Simulation summary

lanthanum manganese silicide (LaMnSi2) [Cmcm], (001)-oriented surface, 4.0 Å film; PET-OMat-S (machine-learned potential); γ_surf 1.30 J/m^2
iron nickel boride (FeNiB2) [Pmn21], (100)-oriented surface, 6.1 Å film; PET-MAD-S 1.6 (machine-learned potential); γ_surf 3.07 J/m^2
Hg-In compound Hg2In [I4/mmm], (100)-oriented surface, 9.2 Å film; optB88-vdW (remark: doubtful: it includes the strain energy of another functional's geometry); γ_surf 0.39 J/m^2
Co2PtNi2 [R3m], (11-20) surface, 5.1 Å film; MACE-MPA-0 (machine-learned potential); γ_surf 2.17 J/m^2
(110) tetragonal silver gallium disulfide surface, 7.9 Å film; PET-OMAD-S (machine-learned potential); γ_surf 0.40 J/m^2
TaW2Mo3 [Cmm2], (010) surface, 6.7 Å film; vdW-DF-cx (remark: doubtful: it includes the strain energy of another functional's geometry); γ_surf 3.56 J/m^2
(11-20) LiNbO3-type magnesium metasilicate surface, 7.3 Å film; PBE; γ_surf 0.98 J/m^2
zirconium tungsten carbide (ZrWC2) [P-6m2], (11-20)-oriented surface, 6.2 Å film; MACE-MPA-0 (machine-learned potential); γ_surf 2.85 J/m^2